InBN2 (P-4m2) / DFT (PBEsol) (remark: doubtful) / lattice thermal conductivity κ$_{L}$ along c at room temperature 31.46 W/m-K
Al$_{2}$Ga$_{2}$PSb$_{3}$ (P3m1) / DFT (PBEsol) (remark: doubtful) / lattice thermal conductivity κ$_{L}$ along c at room temperature 10.96 W/m-K
CsScO2 (P4/nmm) / DFT (PBEsol) (remark: doubtful: two programs disagree under PBEsol) / lattice thermal conductivity κ$_{L}$ along c at room temperature 1.556 W/m-K
Cd$_{4}$SSe$_{2}$Te (P3m1) / DFT (PBEsol) (remark: doubtful) / lattice thermal conductivity κ$_{L}$ along c at room temperature 3.555 W/m-K
In$_{2}$GaPBi$_{2}$ (P3m1) / DFT (r2SCAN) (remark: doubtful; metallic, and in good metals electrons carry most of the heat; the lattice part leaves out scattering by electrons, so may be too high) / lattice thermal conductivity κ$_{L}$ along c at room temperature 4.174 W/m-K
Be$_{2}$LiNaAs$_{2}$ (P$\bar{3}$m1) / DFT (PBEsol) (remark: doubtful) / lattice thermal conductivity κ$_{L}$ along c at room temperature 1.266 W/m-K
Ba$_{2}$GeO$_{4}$ (I4/mmm) / DFT (r2SCAN) (remark: doubtful) / lattice thermal conductivity κ$_{L}$ along c at room temperature 3.687 W/m-K
MgAg2SnS4 (P-42m) / DFT (PBEsol) (remark: doubtful: two programs disagree under PBEsol) / lattice thermal conductivity κ$_{L}$ along c at room temperature 1.165 W/m-K / direction-averaged lattice contribution to the thermal conductivity at room temperature with every element isotopically pure 1.418 W/m-K
In$_{4}$P$_{2}$AsSb (R3m) / DFT (r2SCAN) (remark: doubtful) / lattice thermal conductivity κ$_{L}$ along c at room temperature 10.26 W/m-K
Sc$_{2}$Zn$_{3}$O$_{6}$ (R3m) / DFT (r2SCAN) (remark: doubtful) / lattice thermal conductivity κ$_{L}$ along c at room temperature 6.758 W/m-K
Ge$_{5}$Si (I$\bar{4}$m2) / DFT (PBEsol) (remark: doubtful: two programs disagree under PBEsol) / lattice thermal conductivity κ$_{L}$ along c at room temperature 31.22 W/m-K
Al$_{4}$Ga$_{3}$InAs$_{8}$ (R3m) / DFT (r2SCAN) (remark: doubtful) / lattice thermal conductivity κ$_{L}$ along c at room temperature 13.41 W/m-K
Zn$_{4}$CdMgS$_{6}$ (P3m1) / DFT (PBEsol) (remark: doubtful) / lattice thermal conductivity κ$_{L}$ along c at room temperature 6.544 W/m-K
AlInN$_{2}$ (P3m1), under an applied pressure of 6 GPa / DFT (PBEsol) (remark: doubtful: two programs disagree under PBEsol) / lattice thermal conductivity κ$_{L}$ along c at room temperature 79.90 W/m-K
CdHgTe2 (P-4m2), 4 + 4 superlattice / DFT (PBEsol) (remark: doubtful) / lattice thermal conductivity κ$_{L}$ along c at room temperature 1.438 W/m-K
CuAlS2 (P-4m2) / DFT (PBEsol) (remark: doubtful: two programs disagree under PBEsol) / lattice thermal conductivity κ$_{L}$ along c at room temperature 9.350 W/m-K